GaInO3 [R-3] by DFT-PBEsol → E$_f$ -1.8 eV/atom
MoTaSe$_4$ [No. 187] by vdW-DF-cx (remark: doubtful: it includes the strain energy of another functional's geometry) → E$_f$ -0.7 eV/atom
MoTiC [No. 157] by DFT-PBEsol → E$_f$ -0.6 eV/atom
Li8SrCaB4O12 [P2/m] by SCAN (remark: doubtful: it includes the strain energy of another functional's geometry) → E$_f$ -2.7 eV/atom
Ni$_2$Pt [No. 164] by DFT-PBE → E$_f$ 0.0 eV/atom
ZnSiPAs [No. 160] by WC (remark: doubtful: it includes the strain energy of another functional's geometry) → E$_f$ -0.1 eV/atom
Al$_4$NiCoIr$_2$ [No. 123] by DFT-PBEsol → E$_f$ -0.8 eV/atom
ScLa$_3$O$_6$ [No. 156] by DFT-PBEsol → E$_f$ -3.5 eV/atom
carborundum (SiC) [No. 194] by DFT-PBE → E$_f$ 0.5 eV/atom [lab value: SiC (phase not stated): formation enthalpy = -15 kcal/mol (298 K)]
ReTiS$_2$Se$_2$ [No. 156] by rev-vdW-DF2 → E$_f$ -0.7 eV/atom
Ti$_2$N$_2$O [No. 139] by MACE-MPA-0 (machine-learned potential) → E$_f$ -2.1 eV/atom
magnesium silicon nitride (MgSiN$_2$) [No. 187] by revTPSS (remark: doubtful: it includes the strain energy of another functional's geometry) → E$_f$ 0.5 eV/atom
WTiO$_2$ [No. 174] by r2SCAN+rVV10 (remark: doubtful: it includes the strain energy of another functional's geometry) → E$_f$ -1.6 eV/atom
NbKSe$_3$ [No. 160] by DFT (r2SCAN) → E$_f$ -1.0 eV/atom
Ni$_2$Pt$_3$CoFe$_2$ [No. 47] by optB88-vdW (remark: doubtful: it includes the strain energy of another functional's geometry) → E$_f$ -0.1 eV/atom
SrZrO3 [P4mm] by DFT-PBEsol → E$_f$ -3.3 eV/atom [lab value: SrZrO3 (Pnma): formation enthalpy = -1767.3 kJ/mol, or -3.6634 eV/atom (298 K)]